Crystal & Space group & System & Theory & Remark & Result \\
\hline
Ga4P3As & Cc & N substituting for P (site 1 of 3), 1 in 12 & optB88-vdW & - & theoretical energy gap between occupied and unoccupied states 0.059 eV \\
RhTeBr & - & neutral Te-on-Br antisite in a sheet, 36-atom cell & PBEsol & - & theoretical energy gap between occupied and unoccupied states 0.000 eV \\
ordered Li$_{2}$S$_{0.5}$Se$_{0.5}$ & P4/mmm & N at the S position, 1-in-4 replacement & HSE06 & - & theoretical energy gap between occupied and unoccupied states 1.551 eV; net spin magnetization integrated over the cell 1 μ_B; maximum site-projected spin moment 0.555 μ_B \\
ordered AgIn$_{0.5}$Ga$_{0.5}$Te$_{2}$ & I$\bar{4}$2m & neutral vacant Te site, calculated in a cell of 32 atoms & LDA & - & theoretical energy gap between occupied and unoccupied states 0.031 eV \\
BaZrO$_{3}$ (BZO) & I4/mcm & Ga at the Zr position, 1-in-6 replacement & DD-RSH-CAM & - & theoretical energy gap between occupied and unoccupied states 0.000 eV; maximum site-projected spin moment 0.160 μ_B \\
CaPtP (calcium platinum phosphide) & Pmc2$_{1}$ & - & HSE06 & - & theoretical energy gap between occupied and unoccupied states 0.184 eV \\
InAsS & P2$_{1}$/m & P at the As position, 1-in-8 replacement & r2SCAN-L & - & theoretical energy gap between occupied and unoccupied states 0.000 eV \\
GaAl$_{2}$PAs$_{2}$ & P3m1 & S at the P position (next to 1 Al and 3 Ga), 1-in-8 replacement & LDA & - & theoretical energy gap between occupied and unoccupied states 0.000 eV \\
chalcopyrite cadmium tin phosphide & - & Pb at the Cd position, 1-in-8 replacement & r²SCAN & - & theoretical energy gap between occupied and unoccupied states 0.000 eV \\
HMnNiO$_{3}$ & Cmc2$_{1}$ & neutral vacant Mn site, calculated in a cell of 24 atoms & PBEsol & - & theoretical energy gap between occupied and unoccupied states 0.019 eV \\
ordered Cd$_{0.875}$Hg$_{0.125}$S$_{0.75}$Se$_{0.25}$ & P3m1 & Bi at the Se position (next to 4 Cd), 1-in-6 replacement & PBEsol & doubtful: the moment doesn't fit the electron count, so bands are partly filled on this k-mesh & theoretical energy gap between occupied and unoccupied states 0.000 eV \\
PbSnSSe & Cm & P at the S position (site 1 of 2), 1-in-9 replacement & HSE06 & - & theoretical energy gap between occupied and unoccupied states 0.000 eV \\